DFT results

| Formula | Space group | Theory | Remark | ΔHf [eV per atom] |
|---|---|---|---|---|
| yttrium zinc germanide Y4ZnGe3 | P4/mmm | mBEEF | doubtful: it includes the strain energy of another functional's geometry | -0.6 |
| ScRhAu2 | P4/mmm | DFT (PBEsol) | - | -0.7 |
| Na2AuCoO4 | Pm | mBEEF | doubtful: it includes the strain energy of another functional's geometry | -1.3 |
| intermetallic Ti3NbNi2 | Fmm2 | PET-OMat-S (machine-learned potential) | - | -0.3 |